Computed values

According to HSE06, RhPtGe2 (Pmn21) (remark: doubtful: it includes the strain energy of another functional's geometry) has a formation energy of -0.7 eV per atom. At the vdW-DF-cx level, MoIr6Ga (P4/mmm) (remark: doubtful: it includes the strain energy of another functional's geometry) shows a formation energy of -0.3 eV per atom.